Calculated properties

HSE06 hybrid DFT predicts that HgAlSI (space group P3m1) has a computed band gap of 1.5 eV.

HISS predicts that Ba1 Cu1 Sb2 Sr1 (space group Cmc21, no. 36) has a volume of 33 Å³/atom.